Computed values

Within AM05, the Sc_Se^{×} defect (site 1 of 3) in Sc5TeSe5 (P-1, triclinic) (relative to the pure elements, supercell of 33 atoms) (remark: doubtful: it includes the strain energy of another functional's geometry) is found to have a formation energy of 3.05 eV.